rev-vdW-DF2//r2SCAN+rVV10 run on atomic N adsorbed on hydroxylated α-Al2O3(0001), with 15.3 bridging OH per nm², coverage 0.73 per nm², reacted: NH (with H from the surface, on O) (remark: not checked against measurements; other products may be lower) finished: ΔE_ads, reactive, from the gas phase (exothermic < 0) = -2.25 eV
HSE06-D3//r2SCAN+rVV10 run on EtNH2 adsorbed on hydroxylated anatase TiO2(001), with 4.7 terminal OH per nm², coverage 0.78 per nm², reacted: C2H8N (with H from the surface, unbound) (remark: not checked against measurements; the real surface's reconstruction is left out; other products may be lower) finished: ΔE_ads, reactive, from the gas phase (exothermic < 0) = -1.28 eV
r2SCAN+rVV10 run on AlMe2Cl adsorbed on α-cristobalite SiO2(101) with 4.9 Cl per nm², coverage 0.61 per nm², reacted: split into AlCH3Cl2 (with Cl from the surface, on Cl) and CH3 (on Si), 1 Al-C bond opened (remark: not checked against measurements; counts from the monomer, though the vapour can be largely dimers; other products may be lower) finished: ΔE_ads, reactive, from the gas phase (exothermic < 0) = -1.35 eV
RPBE-D3//r2SCAN+rVV10 run on HCl adsorbed on hydroxylated monoclinic HfO2(-111), with 2.3 terminal OH and 2.3 bridging OH per nm², coverage 0.76 per nm², reacted: split into Cl (on Hf) and H (on O), 1 Cl-H bond opened (remark: not checked against measurements; other products may be lower) finished: ΔE_ads, reactive, from the gas phase (exothermic < 0) = -1.39 eV
rev-vdW-DF2 run on Ta(NMe2)5 adsorbed on Ru(0001), with a full layer of H in fcc hollows, coverage 0.99 per nm², reacted: TaC10H31N5 (with H from the surface, unbound) (remark: not checked against measurements; other products may be lower) finished: ΔE_ads, reactive, from the gas phase (exothermic < 0) = -1.15 eV
HSE06-D3//r2SCAN+rVV10 run on F2 adsorbed on Si(111), with one H on each top Si atom, coverage 0.87 per nm², reacted: split into 2 × F (on Si), 1 F-F bond opened (remark: not checked against measurements) finished: ΔE_ads, reactive, from the gas phase (exothermic < 0) = -7.08 eV
rev-vdW-DF2//r2SCAN+rVV10 run on CF2 on OH/H-terminated Ge(100)-(2×1), one of each per dimer, with the OH groups all on one side of the dimer row, coverage 0.78 per nm², reacted: CHOF2 (with OH from the surface, on Ge) (remark: not checked against measurements; other products may be lower) finished: ΔE_ads, reactive, from the gas phase (exothermic < 0) = -2.51 eV
ωB97M-V//r2SCAN+rVV10 run on RuO4 on the fully Si–H terminated 4H-SiC(0001) surface, coverage 1.02 per nm², reacted: split into RuO (on C and Si) and 3 × OH (with H from the surface, on Si), 3 Ru-O bonds opened (remark: not checked against measurements; other products may be lower) finished: ΔE_ads, reactive, from the gas phase (exothermic < 0) = -7.09 eV